Computed values

formula	space group	method	remark	min. optical phonon freq. at Γ (imag. as negative) [1/cm]
Sn3S5Se	P3m1	rVV10	doubtful: it relaxed to a cell whose proportions differ from the given one's by over 8%	-85.92